Simulation summary

1. Al2NiY in Cmcm: PBEsol full-QHA αV/3 at room temperature (PBEsol) 10.1 ppm/°C, degree of compensation of positive thermal expansion by NTE modes at room temperature, calculated with PBEsol 0.0 %
2. CuNi7P16 in P-1: r2SCAN, at 300 K with vibrations V(300 K) from r2SCAN with phonon contributions 14.92 Å³ per atom
3. Cs2O in Fm-3m: HSE06 theoretical electronic band gap 2.82 eV; vs measured: Cs2O (R-3m): band gap = 2.0 eV (n-type)
4. MgKHF2 in P4/mmm: the Wannier-Mott model (on r2SCAN's masses and permittivity) Wannier-Mott exciton binding energy 1.312 eV, a_exc (Wannier-Mott) 2.4 Å